DFT results

Calculations on orthorhombic Pd4SnSi (Pnma, orthorhombic) with r2SCAN yield a states at the Fermi level per eV per atom of its element (Pd 4d) of 0.11, a states at the Fermi level per eV per atom of its element (Sn 5s) of 0.061, a states at the Fermi level per eV per atom of its element (Sn 5p) of 0.26 and a states at the Fermi level per eV per atom of its element (Si 3p) of 0.24. With r2SCAN, we obtain for cubic ScZrCoPt (F-43m, cubic) a states at the Fermi level per eV per atom of its element (Sc 3d) of 0.53, a states at the Fermi level per eV per atom of its element (Zr 4d) of 0.67, a states at the Fermi level per eV per atom of its element (Co 3d) of 0.25 and a states at the Fermi level per eV per atom of its element (Pt 5d) of 0.29. With r2SCAN, we obtain for trigonal Hf4CAs2N (P-3m1, trigonal) a states at the Fermi level per eV per atom of its element (Hf 5d) of 0.51, a states at the Fermi level per eV per atom of its element (C 2p) of 0.084, a states at the Fermi level per eV per atom of its element (As 4s) of 0.010, a states at the Fermi level per eV per atom of its element (As 4p) of 0.14 and a states at the Fermi level per eV per atom of its element (N 2p) of 0.045. Calculations on tetragonal YSc2AuN (P4/mmm, tetragonal) with r2SCAN yield a states at the Fermi level per eV per atom of its element (Y 4d) of 0.71, a states at the Fermi level per eV per atom of its element (Sc 3d) of 0.77, a states at the Fermi level per eV per atom of its element (Au 5d) of 0.10 and a states at the Fermi level per eV per atom of its element (N 2p) of 0.020. Calculations on ZrNi (Pmma) with r2SCAN yield a states at the Fermi level per eV per atom of its element (Zr 4d) of 0.52 and a states at the Fermi level per eV per atom of its element (Ni 3d) of 0.32. Calculations on rhombohedral Y3MgPd8 (R3m, rhombohedral) with r2SCAN yield a states at the Fermi level per eV per atom of its element (Y 4d) of 0.40 and a states at the Fermi level per eV per atom of its element (Pd 4d) of 0.21. With r2SCAN, we obtain for orthorhombic Ni5GeP2 (Immm, orthorhombic) a states at the Fermi level per eV per atom of its element (Ni 3d) of 0.62, a states at the Fermi level per eV per atom of its element (Ge 4s) of 0.054, a states at the Fermi level per eV per atom of its element (Ge 4p) of 0.47 and a states at the Fermi level per eV per atom of its element (P 3p) of 0.35. Calculations on Zr2Zn2Al (P4/mbm) with r2SCAN yield a states at the Fermi level per eV per atom of its element (Zr 4d) of 1.03, a states at the Fermi level per eV per atom of its element (Zn 3d) of 0.019 and a states at the Fermi level per eV per atom of its element (Al 3p) of 0.20. With r2SCAN, we obtain for tetragonal IrAsO4 (I4_1md, tetragonal) a states at the Fermi level per eV per atom of its element (Ir 5d) of 0.98, a states at the Fermi level per eV per atom of its element (As 4s) of 0.041, a states at the Fermi level per eV per atom of its element (As 4p) of 0.018 and a states at the Fermi level per eV per atom of its element (O 2p) of 0.14. With r2SCAN, we obtain for cubic Nb6IrSb (Pm-3, cubic) a states at the Fermi level per eV per atom of its element (Nb 4d) of 1.14, a states at the Fermi level per eV per atom of its element (Ir 5d) of 0.80, a states at the Fermi level per eV per atom of its element (Sb 5s) of 0.043 and a states at the Fermi level per eV per atom of its element (Sb 5p) of 0.25. With r2SCAN, we obtain for tetragonal La2YGaN (P4/mmm, tetragonal) a states at the Fermi level per eV per atom of its element (La 5d) of 0.58, a states at the Fermi level per eV per atom of its element (La 4f) of 0.055, a states at the Fermi level per eV per atom of its element (Y 4d) of 0.63, a states at the Fermi level per eV per atom of its element (Ga 4s) of 0.003, a states at the Fermi level per eV per atom of its element (Ga 4p) of 0.075 and a states at the Fermi level per eV per atom of its element (N 2p) of 0.035. With r2SCAN, we obtain for monoclinic CuTi2Se4 (C2/m, monoclinic) a states at the Fermi level per eV per atom of its element (Cu 3d) of 0.13, a states at the Fermi level per eV per atom of its element (Ti 3d) of 1.46 and a states at the Fermi level per eV per atom of its element (Se 4p) of 0.12. Calculations on rhombohedral Ag6RuCl12 (R-3, rhombohedral) with r²SCAN+rVV10 yield a states at the Fermi level per eV per atom of its element (Ag 4d) of 0.33, a states at the Fermi level per eV per atom of its element (Ru 4d) of 1.00 and a states at the Fermi level per eV per atom of its element (Cl 3p) of 0.26. Calculations on BiTiSe2 (P2/c) with r2SCAN yield a states at the Fermi level per eV per atom of its element (Bi 6s) of 0.027, a states at the Fermi level per eV per atom of its element (Bi 6p) of 0.57, a states at the Fermi level per eV per atom of its element (Ti 3d) of 1.13 and a states at the Fermi level per eV per atom of its element (Se 4p) of 0.096. With r2SCAN, we obtain for orthorhombic Nb5Ge (Cmmm, orthorhombic) a states at the Fermi level per eV per atom of its element (Nb 4d) of 0.68, a states at the Fermi level per eV per atom of its element (Ge 4s) of 0.026 and a states at the Fermi level per eV per atom of its element (Ge 4p) of 0.29. Calculations on La6Au2CN (P21/c) with r2SCAN yield a states at the Fermi level per eV per atom of its element (La 5d) of 0.88, a states at the Fermi level per eV per atom of its element (La 4f) of 0.066, a states at the Fermi level per eV per atom of its element (Au 5d) of 0.076, a states at the Fermi level per eV per atom of its element (C 2p) of 0.17 and a states at the Fermi level per eV per atom of its element (N 2p) of 0.066. Calculations on monoclinic Rb2Hg2PuTe4 (C2/m, monoclinic) with r²SCAN+rVV10 yield a states at the Fermi level per eV per atom of its element (Hg 5d) of 0.005, a states at the Fermi level per eV per atom of its element (Pu 6d) of 0.037, a states at the Fermi level per eV per atom of its element (Pu 5f) of 2.29, a states at the Fermi level per eV per atom of its element (Te 5s) of 0.007 and a states at the Fermi level per eV per atom of its element (Te 5p) of 0.14. With r2SCAN, we obtain for orthorhombic Sc5ZrNi6 (Cmmm, orthorhombic) a states at the Fermi level per eV per atom of its element (Sc 3d) of 0.53, a states at the Fermi level per eV per atom of its element (Zr 4d) of 0.81 and a states at the Fermi level per eV per atom of its element (Ni 3d) of 0.47. With r2SCAN, we obtain for GdIr2B2 (Fddd) a states at the Fermi level per eV per atom of its element (Gd 5d) of 0.88, a states at the Fermi level per eV per atom of its element (Gd 4f) of 0.046, a states at the Fermi level per eV per atom of its element (Ir 5d) of 0.31 and a states at the Fermi level per eV per atom of its element (B 2p) of 0.21. Calculations on tetragonal Sr5BiNi2O10 (I4/mmm, tetragonal) with r²SCAN+U yield a states at the Fermi level per eV per atom of its element (Sr 4d) of 0.009, a states at the Fermi level per eV per atom of its element (Bi 6s) of 0.11, a states at the Fermi level per eV per atom of its element (Bi 6p) of 0.032, a states at the Fermi level per eV per atom of its element (Ni 3d) of 0.16 and a states at the Fermi level per eV per atom of its element (O 2p) of 0.20. With r2SCAN, we obtain for tetragonal La3Co2(CN)2N (I4/mmm, tetragonal) a states at the Fermi level per eV per atom of its element (La 5d) of 0.26, a states at the Fermi level per eV per atom of its element (La 4f) of 0.044, a states at the Fermi level per eV per atom of its element (Co 3d) of 0.56, a states at the Fermi level per eV per atom of its element (C 2p) of 0.13 and a states at the Fermi level per eV per atom of its element (N 2p) of 0.062. Calculations on TlPb2Cl6 (P42/mnm) with r²SCAN+rVV10 yield a states at the Fermi level per eV per atom of its element (Tl 6s) of 0.85, a states at the Fermi level per eV per atom of its element (Tl 6p) of 0.005, a states at the Fermi level per eV per atom of its element (Pb 6s) of 0.019, a states at the Fermi level per eV per atom of its element (Pb 6p) of 0.049 and a states at the Fermi level per eV per atom of its element (Cl 3p) of 0.17. Calculations on InGa3 (Cmcm) with r2SCAN yield a states at the Fermi level per eV per atom of its element (In 5s) of 0.13, a states at the Fermi level per eV per atom of its element (In 5p) of 0.23, a states at the Fermi level per eV per atom of its element (Ga 4s) of 0.077 and a states at the Fermi level per eV per atom of its element (Ga 4p) of 0.25. Calculations on tetragonal Ru2GaGe (P4/mmm, tetragonal) with r2SCAN yield a states at the Fermi level per eV per atom of its element (Ru 4d) of 0.82, a states at the Fermi level per eV per atom of its element (Ga 4s) of 0.040, a states at the Fermi level per eV per atom of its element (Ga 4p) of 0.11, a states at the Fermi level per eV per atom of its element (Ge 4s) of 0.063 and a states at the Fermi level per eV per atom of its element (Ge 4p) of 0.10. Calculations on hexagonal Zr2Fe3Co (P6_3/mmc, hexagonal) with r2SCAN yield a states at the Fermi level per eV per atom of its element (Zr 4d) of 0.71, a states at the Fermi level per eV per atom of its element (Fe 3d) of 0.55 and a states at the Fermi level per eV per atom of its element (Co 3d) of 0.51. Calculations on tetragonal NbRuPtGa (I-4m2, tetragonal) with r2SCAN yield a states at the Fermi level per eV per atom of its element (Nb 4d) of 0.30, a states at the Fermi level per eV per atom of its element (Ru 4d) of 0.13, a states at the Fermi level per eV per atom of its element (Pt 5d) of 0.12, a states at the Fermi level per eV per atom of its element (Ga 4s) of 0.004 and a states at the Fermi level per eV per atom of its element (Ga 4p) of 0.088. With r2SCAN, we obtain for monoclinic Sc3Zr2NbN6 (C2/m, monoclinic) a states at the Fermi level per eV per atom of its element (Sc 3d) of 0.23, a states at the Fermi level per eV per atom of its element (Zr 4d) of 0.37, a states at the Fermi level per eV per atom of its element (Nb 4d) of 1.48 and a states at the Fermi level per eV per atom of its element (N 2p) of 0.12. With r2SCAN, we obtain for tetragonal Sr2Cu3Zn5 (P-4m2, tetragonal) a states at the Fermi level per eV per atom of its element (Sr 4d) of 0.66, a states at the Fermi level per eV per atom of its element (Cu 3d) of 0.068 and a states at the Fermi level per eV per atom of its element (Zn 3d) of 0.006. With r2SCAN, we obtain for orthorhombic NaPd5As2 (Immm, orthorhombic) a states at the Fermi level per eV per atom of its element (Pd 4d) of 0.36, a states at the Fermi level per eV per atom of its element (As 4s) of 0.032 and a states at the Fermi level per eV per atom of its element (As 4p) of 0.57. Calculations on tetragonal La2Rh4Ge3Bi (P-4m2, tetragonal) with r2SCAN yield a states at the Fermi level per eV per atom of its element (La 5d) of 0.56, a states at the Fermi level per eV per atom of its element (La 4f) of 0.061, a states at the Fermi level per eV per atom of its element (Rh 4d) of 0.42, a states at the Fermi level per eV per atom of its element (Ge 4s) of 0.044, a states at the Fermi level per eV per atom of its element (Ge 4p) of 0.34 and a states at the Fermi level per eV per atom of its element (Bi 6s) of 0.034. Calculations on hexagonal Sc4C2BiS (P-6m2, hexagonal) with r2SCAN yield a states at the Fermi level per eV per atom of its element (Sc 3d) of 0.32, a states at the Fermi level per eV per atom of its element (C 2p) of 0.014, a states at the Fermi level per eV per atom of its element (Bi 6s) of 0.011, a states at the Fermi level per eV per atom of its element (Bi 6p) of 0.23 and a states at the Fermi level per eV per atom of its element (S 3p) of 0.018. Calculations on TaFeIrPt (Pmmm) with r2SCAN yield a states at the Fermi level per eV per atom of its element (Ta 5d) of 0.31, a states at the Fermi level per eV per atom of its element (Fe 3d) of 0.55, a states at the Fermi level per eV per atom of its element (Ir 5d) of 0.16 and a states at the Fermi level per eV per atom of its element (Pt 5d) of 0.13.